Simulation summary

[r2SCAN meta-GGA] K4Si5O12 in I-4: shear modulus = 15 GPa, Young's modulus = 34 GPa
[r²SCAN+rVV10] KSr2ZrCu3Zn in P3m1, no. 156: shear modulus = 9 GPa, Young's modulus = 25 GPa
[r²SCAN+rVV10] RbZn4As3 in P4/mmm, no. 123: shear modulus = 24 GPa, Young's modulus = 59 GPa
[r²SCAN+rVV10] GeOsSe in Pmn21: shear modulus = 116 GPa, Young's modulus = 281 GPa